{"compound": "unsupported (001) nanosheet comprising 4 cationic layers of t-HfO2 (P42/nmc)", "system": "indexing cell: 3.6 × 3.6 × 5.2 Å, in-plane lattice: relaxed, reference area: as cut, surfaces: bare", "method": "HSE06 on r2SCAN+rVV10 geometries", "remark": "not checked against measurements; the film left that phase as it relaxed, and what it became depends on the search", "surface excess energy per unit area relative to the parent crystal, averaged over both sides [J m⁻²]": 0.768, "relative energy with the bulk monoclinic (P21/c) phase set to zero [meV per cation]": 459.4, "magnitude of the vacuum-level offset between the two faces [eV]": 0.00}
{"compound": "tetragonal-phase (P4mm) BaTiO3(001) with RuO2-terminated SrRuO3(001) top and bottom contacts shorted together", "system": "17-cation-layer film, BaO termination, biaxial epitaxial strain of -3%, SrRuO3 (cubic perovskite) strained to the film lattice, abrupt monodomain model", "method": "r2SCAN+rVV10", "remark": "the same calculation in HSE06 missed its lab check; sensitive to the k-mesh; sensitive to spin; carriers spilled into the film in r2SCAN+rVV10, so barriers and fields reflect a pinned band edge, not the interface", "electron barrier height for polarization directed away from the interface [eV]": 1.32, "electron Schottky barrier height with polarization pointing toward the interface [eV]": -0.12, "Φp (P pointing away from the interface) [eV]": 0.97, "hole injection barrier at the electrode to which the polarization points [eV]": 2.41}
{"compound": "gas-phase reaction Ti(NH2)(OMe)3 → Ti(OMe)3 + NH2", "method": "a collision-limit estimate on CCSD(T)//PBE0-D3(BJ)", "remark": "not checked against measurements", "log10 of an upper bound on the high-pressure rate constant in s⁻¹ at 200 °C": -17.4, "log10 of an upper bound on the high-pressure rate constant in s⁻¹ at 300 °C": -11.0, "log10 of an upper bound on the high-pressure rate constant in s⁻¹ at 400 °C": -6.4}
{"compound": "NH2/H-terminated Si(100)-(2×1) (one of each per dimer, all NH2 on the same side of the dimer row)", "system": "full inhibitor layer of butanethiol (bound by BuSH + NH2* → C4H9S* + NH3), 1.18 nm² surface unit cell, packing density 3.4 molecules/nm²", "method": "r2SCAN+rVV10", "remark": "this layer may not form", "highest occupied level of the slab relative to vacuum [eV]": -4.84, "lowest unoccupied state of the slab, referenced to vacuum [eV]": -3.38}
{"compound": "first transition state in the aqueous cleavage of the Si-N bond of SiF3-N(SiH3)2 (a cluster model of silicon nitride) by water (helped by H2PO4⁻)", "system": "3 further explicit waters, etchant at 1 mol/L, associative path; at this point: Si-O forms and H transfer", "method": "ωB97M-V/SMD//B3LYP-D4", "Wiberg bond index of the Si–N bond to the leaving group": 0.80, "intrinsic atomic orbital (IAO) charge on the Si center [e]": 2.01, "IAO atomic charge on the departing N atom [e]": -1.35, "Wiberg index of the developing Si···O bond": 0.19}
{"compound": "otherwise H-covered 4H-SiC(0001) with bilayer steps", "system": "reaction SiH2(g) + CH3* → CH2(SiH3)* (insertion in a surface bond) at a surface C atom at a step's edge, a neighbouring C bears H, 2.62 nm² cell", "method": "ωB97M-V//r2SCAN+rVV10 with a CCSD(T) cluster correction", "remark": "not checked against measurements; a structure isn't fully relaxed", "adsorption energy before reaction (negative if bound) [eV]": -0.59, "reaction energy ΔE, separated reactants → product [eV]": -2.25}
{"compound": "α-quartz SiO2", "space_group": "P3221", "system": "interstitial O next to interstitial O, charge 0, spin 1, about C1 symmetry, nucleus: O with 2 Si at 1.61 to 1.62 Å, 2.41 Å from the atom with the most spin", "method": "DD-PBE0 on HSE06 geometries", "isotropic hyperfine interaction with the oxygen-17 nucleus [MHz]": -2.92, "¹⁷O dipolar hyperfine coupling T (A∥ = a_iso + 2T) [MHz]": -1.13, "¹⁷O quadrupole coupling constant [MHz]": -6.13, "net unpaired spin inside the atomic Voronoi polyhedron [electrons]": 0.010}
{"compound": "reaction Mo(N(CH3)2)4* → Mo(N(CH3)2)3* + N(CH3)2* on Mo/N-terminated β-Mo2N(001)", "method": "RPBE//rev-vdW-DF2", "remark": "this method puts whole depositions too far uphill", "reaction energy for separately adsorbed reactants and products [eV]": -1.81}
{"compound": "Al(CH3)3* → Al(CH3)2* + CH3* on Al/Sc-terminated Al3Sc(111)", "method": "optB88-vdW//rev-vdW-DF2", "remark": "the same calculation in rev-vdW-DF2 missed its lab check", "activation energy from the adsorbed reactant [eV]": 0.25, "energy of the activated complex relative to the reactant in the gas phase [eV]": -0.86}
{"compound": "tantalum disilicide", "space_group": "P6_222", "system": "germanium on the silicon site, rich limits from the elemental reference phases or the onset of spontaneous vacancy formation, neglecting secondary compound phases", "method": "optB86b-vdW on r2SCAN geometries", "remark": "not checked against measurements", "defect formation energy of dissolved Ge, Ta-rich chemical potentials, bulk Ge reference [eV]": -0.25, "defect formation energy of dissolved Ge, Si-rich chemical potentials, bulk Ge reference [eV]": 0.43}
{"compound": "antipolar orthorhombic (Pbca) HfO2 with Si on 12.5% of the cation sites, with the dopants filling adjacent cation planes in turn, normal to the polar phase's a axis", "system": "no external stress, supercell composition Hf28Si4O64", "method": "HSE06 on r2SCAN+rVV10 geometries", "remark": "not checked against measurements", "highest occupied electronic level measured from that of the polar Pca2_1 structure, with energies lined up at the anions [eV]": 0.09, "conduction-band offset relative to the polar Pca21 phase (anion-aligned) [eV]": -0.19}
{"compound": "free-standing wurtzite (P6_3mc) ZnO(0001) slab with 2 cation layers", "system": "(2×2) surface cell of 36 Å², F⁻ added to the positive face and H⁺ to the negative face, 2 of each", "method": "one-shot HSE06 on r2SCAN+rVV10 orbitals and geometries", "remark": "not checked against measurements; rough, as the bare film leaves this phase", "energy of reaction of the pristine film with HF, per charge pair formed on its faces (negative if exothermic) [eV]": -0.947}